First-principles data

formula	symmetry	system	method	remark	result
FeSc₄Te(001)	C2/c, #15	5.1-Å-thick slab	r2SCAN meta-GGA	-	surface formation energy 1.1 J/m2
C14 Laves phase ScTc2	P63/mmc	-	DFT (PBEsol)	-	density of electronic states g(E) within roughly 0.4 eV on either side of the Fermi level 0.905 states/eV per atom
Y3Ge2	P4/mbm	-	SevenNet-l3i5 (machine-learned potential)	-	incompressibility 71 GPa
GaZnPt₁₂Ti₂	I4/mmm, #139	-	MS-B86bl	-	density of electronic states g(E) within roughly 0.4 eV on either side of the Fermi level 0.523 states/eV per atom
Si-III	-	Ag on a lattice site, 1/64 substitution	mBEEF	doubtful: it includes the strain energy of another functional's geometry	substitutional energy 1.7 eV
ordered Hf₀.₅Ti₂.₅N₂O₃	Cm, #8	substitutional S impurity at the N site (site 1 of 4), 1/12 substitution	SevenNet-0 (machine-learned potential)	-	substitutional energy 0.9 eV
Sc₂C	P3̄m1, #164	substitutional Re impurity at the Sc site, 1/18 substitution	r2SCAN meta-GGA	-	lattice constant a 3.296 Å; lattice parameter c 5.579 Å; avg. dopant–NN distance (3 neighbors) 2.038 Å; atomic volume change ΔΩ/Ω_0 -3.033 %
Ni4Ag3In3	P-3m1	neutral C interstitial, 30-atom cell	DFT (PBEsol)	-	density of electronic states g(E) within roughly 0.4 eV on either side of the Fermi level 0.541 states/eV per atom